| compound | symmetry | method | result |
|---|---|---|---|
| Zr4AuGa3 | Pmm2, orthorhombic | r2SCAN meta-GGA | volume-specific absorption cross-section σ_abs/V of a small sphere in H₂O (400–700 nm) 17 μm²/μm³; volume-specific absorption cross-section σ_abs/V of a small sphere in H₂O (700–1350 nm) 7.1 μm²/μm³ |
| Tl8USe6 | R-3 | r²SCAN+rVV10 | formation energy relative to the convex hull 27 meV/atom; cohesive energy E_c 3.39 eV atom⁻¹; density 8.23 g/cm^3; formation energy per atom including spin-orbit coupling -0.596 eV atom⁻¹ |
| TiNb5C5 | C2/m, monoclinic | r2SCAN meta-GGA | mean net atomic charge of Ti from Bader analysis 1.78 e; mean net atomic charge of Nb from Bader analysis 1.51 e; mean net atomic charge of C from Bader analysis -1.87 e |
| CaAgZn2Ga2 | P-3m1, trigonal | r2SCAN meta-GGA | C11 138 GPa; C12 53.4 GPa; C13 31.4 GPa; C33 85.8 GPa; C44 27.7 GPa; C14 7.6 GPa |
| TlMnF4·H2O | C2/c, monoclinic | r²SCAN+U | mean net atomic charge of Tl from Bader analysis 0.91 e; mean net atomic charge of Mn from Bader analysis 2.03 e; mean net atomic charge of O from Bader analysis -1.24 e; mean net atomic charge of H from Bader analysis 0.64 e; mean net atomic charge of F from Bader analysis -0.74 e |
| C28H32N2Si2 | P-1, triclinic | r²SCAN+rVV10 | C45 -3.9 GPa; C46 5.5 GPa; C56 -3.4 GPa |
| Y2RhPt | Amm2, orthorhombic | r2SCAN meta-GGA | C44 31.6 GPa; C55 50.0 GPa; C66 45.7 GPa |
| LaPtAs | I41md | r2SCAN meta-GGA | real dielectric function ε_1(633 nm) 7.6; imaginary part of the relative permittivity at 633 nm 13 |